Calculated properties

wurtzite GaN (P63mc), As on N's site next to Ca on Ga's site, charge 0, spin 1/2, about C3v symmetry
functional: DD-PBE0 on HSE06 geometries
total spin population on the As atoms: 0.59 electrons
total spin population on the Ca atoms: 0.09 electrons
total spin population on the Ga atoms: 0.04 electrons
total spin population on the N atoms: 0.28 electrons